DFT results

[LDA] tetragonal yttrium ruthenium cobalt silicide Y₂RuCoSi₂ (space group P4̄m2), neutral Co-on-Y antisite defect, 24-site supercell (remark: doubtful: the run may have ended in a false, metastable or unconverged electronic or spin state): density of states within about 0.4 eV of the Fermi level = 0.701 states/eV per atom, net spin moment of the cell = 0.002 μB, largest spin moment on one atom = 0.003 μB
[LDA] La2Zn5Al3 (space group P-4m2): density of states within about 0.4 eV of the Fermi level = 0.443 states/eV per atom